Computed values

TiTaRuAl3 in Amm2 by r²SCAN+D3(BJ)-ATM → formation energy -0.41 eV per atom
Sn4GeTe5 in I4, [100]–[001] shear strain: +2.25% by DFT (PBEsol) (remark: doubtful: the cells may differ in a second way, such as a distortion that only some of them made, so their differences needn't come from the stated change; without LO-TO splitting) → highest zone-center phonon frequency 118 cm⁻¹
Na2LiAs in P63/mmc by PET-MAD-S 1.6+D3(BJ) (machine-learned potential) → shear modulus (Hill average) 23.93 GPa, Young's modulus (Hill average) 55.79 GPa, elastic constant C11 68.40 GPa, elastic constant C12 12.65 GPa, elastic constant C13 8.01 GPa, elastic constant C33 57.82 GPa
SrLaAg2Ga2 in P-3m1 by DFT (r2SCAN) → volume 25.2 Å³ per atom